Calculated properties

Pd2CuAg6 (C2/m) / r²SCAN / unscreened Drude plasma frequency ħω_p: 7.17 eV / minimum unscreened ħω_p over polarizations: 7.09 eV / −Re(ε)/Im(ε) at a wavelength of 633 nm: 0.88 / absorptance averaged over the solar spectrum in the opaque limit: 27 % / daylight transmission at 10 nm thickness: 36 % / hyperbolic window width: 0.00 eV